Simulation summary

| compound | method | remark | d_min(adatom–Ta) at the saddle point of the lowest-energy hopping path [Å] | height above the topmost atom of the clean surface at the saddle point of the lowest-barrier hop [Å] | net Bader charge at the saddle point of the lowest-energy hopping path [e] | size of the adatom's Hirshfeld spin moment at the activated state of the easiest hop [μB] |
|---|---|---|---|---|---|---|
| a single Co adatom on Ta(110) with Cr in a quarter of its top layer | DFT-PBEsol | functionals disagree on its spin; the added element's arrangement is assumed | 2.29 | 1.72 | -0.54 | 0.92 |